Calculated properties

HfF4(100) carrying one additional HfF4 formula unit, reaction Hf* + 4 F* + 2 HCOOH(g) → HfF2(HCOO)2(g) + 2 HF(g) at the added Hf atom (originally bonded to 6 F), surface area of 1.52 nm² per cell by HSE06-D3(BJ)//r2SCAN+rVV10 (remark: r2SCAN+rVV10 missed its lab check on which materials etch) -> ΔE_overall per atom removed 2.03 eV
fluorinated (-111) surface of monoclinic ZrO2 with 18.0 F atoms per nm², reaction Zr* + 4 F* + 4 HCOOH(g) → Zr vacancy + Zr(HCOO)4(g) + 4 HF(g) at a top Zr atom (originally bonded to 6 F; already out on the surface, 6.4 Å from its lattice site), for a reconstructed variant of the surface, lateral cell area 1.33 nm² by HSE06-D3(BJ)//r2SCAN+rVV10 (remark: r2SCAN+rVV10 missed its lab check on which materials etch; the last uptake includes an O atom's return to its site; the surface has many rebuilt forms, and lower ones may exist; the surface is metastable, as it has a lower form) -> ΔE_overall per atom removed 3.35 eV